Calculated properties

With hybrid DFT (HSE06), we obtain for Hg₂ReO₅ (mercury rhenium oxide) (space group P-1) a computed Eg^dir of 2.60 eV, a bandgap calculated with spin–orbit coupling (SOC) of 2.40 eV and a computed lowest direct energy gap with spin–orbit effects of 2.61 eV.
With DFT (r2SCAN), we obtain for Ag₂CO₃ (space group P2₁/m) a computed Eg^dir of 1.55 eV.
With hybrid DFT (HSE06), we obtain for RbLu(SO4)2 (space group P2/c) a computed Eg^dir of 7.99 eV and a bandgap calculated with spin–orbit coupling (SOC) of 7.96 eV.
Calculations on Mg₃P₂ (magnesium phosphide) (space group P4₂/nmc) with hybrid DFT (HSE06) yield a computed Eg^dir of 2.11 eV and a bandgap calculated with spin–orbit coupling (SOC) of 2.09 eV. Measurements on Mg3P2 (Ia-3) find a band gap of 1.6 eV (approximate value).
Calculations on Zn₂Ti₃O₈ (zinc titanium oxide) (space group C2/m) with hybrid DFT (HSE06) yield a computed Eg^dir of 4.07 eV and a bandgap calculated with spin–orbit coupling (SOC) of 3.93 eV.
Calculations on RbLiSeO₃·2H₂O (space group P1) with DFT (r2SCAN) yield a computed Eg^dir of 5.39 eV.
Calculations on BiCrIrO6 (space group P42nm) with hybrid DFT (HSE06) yield a computed Eg^dir of 0.55 eV.
Calculations on CsRbTlSb (cesium rubidium thallium antimonide) (space group Imm2) with r2SCAN+rVV10 yield a computed Eg^dir of 0.76 eV and a bandgap calculated with spin–orbit coupling (SOC) of 0.00 eV.